Computed values

We ran r2SCAN with half a core hole on an O atom (neighbours Zn at 1.95 Å (which has 5 O), Ga at 1.98 Å (5 O), Ga at 1.99 Å (5 O), Ga at 2.02 Å (5 O)) in amorphous In-Ga-Zn-O (In:Ga:Zn = 1:4:1) (defect-free, quenched sample 6, 1 eV broadening, energy scale calibrated to ZnO's measured peak) (remark: such values missed their lab check; a learned potential made the glass) and found that its X-ray absorption onset E_onset at the O K edge (0.25 Mb criterion) is 533.07 eV, its normalized first moment of the O K-edge XAS spectrum over 528–548 eV is 539.49 eV, its 1st peak energy in O K-XANES (of 3 peaks) is 535.5 eV, its hν at the 2nd of 3 O K-edge absorption maxima is 538.6 eV and its energy of the 3rd of 3 absorption maxima at the oxygen K edge is 543.5 eV.
When an O atom (of a hydroxyl; neighbours Ga at 1.92 Å (which has 4 O), In at 2.13 Å (6 O); H at 0.976 Å; 0.98 Å from the defect) at interstitial H (charge +1; as a hydroxyl; nearest metals Ga at 2.5 Å, In at 2.6 Å, Ga at 2.7 Å, Ga at 2.8 Å and In at 3.2 Å) in a-InGaO (In:Ga = 1:2) (1 eV broadening, energy scale calibrated to ZnO's measured peak) is calculated with r2SCAN with a full core hole (remark: such values missed their lab check; a learned potential made the glass), the X-ray absorption onset E_onset at the O K edge (0.25 Mb criterion) is 533.65 eV, the normalized first moment of the O K-edge XAS spectrum over 528–548 eV is 539.51 eV, the 1st peak energy in O K-XANES (of 2 peaks) is 538.1 eV and the hν at the 2nd of 2 O K-edge absorption maxima is 544.4 eV.